Calculated properties

compound	symmetry	system	method	remark	result
B4CO4	I-4	(110) surface, 12.1 Å film	hybrid DFT (HSE06)	-	EA 2.2 eV
Y5Si3	P63/mcm	Lu_Y center (15-fold site), 1 out of 20	r2SCAN+SOC	doubtful: it includes the strain energy of another functional's geometry	substitution energy 0.1 eV
magnesium selenite (MgSeO3)	Pnma	(100) surface, 5.9 Å thick layer	hybrid DFT (HSE06)	-	calculated Eg 5.0 eV
A15 triniobium germanide	-	Sc_Ge center, Sc doping level: 25%	SCAN+rVV10	-	mean density of states in a window of roughly ±0.4 eV centred on EF 0.842 states/eV per atom